formula & case & method & shortest Ir-Ir bond length at the adsorbate/surface interface [Å] & closest C(ads)–Ir(surf) contact [Å] & d_max(C-C) within the adsorbate [Å] & longest Ir-C bond length in the adsorbate [Å] \\
\hline
Ir(CH2CHCH2)3 on NH-precovered Ir(211) (7.7 NH/nm²) & supercell area of 1.82 nm² & rev-vdW-DF2 & 2.73 & 2.12 & 1.49 & 2.29 \\